Simulation summary

According to r2SCAN, GaAl₃N₃P in Pm has a calculated widest DOS gap near the Fermi level EF of 0.825 eV and a calculated gap between the highest occupied and lowest unoccupied levels of 0.825 eV.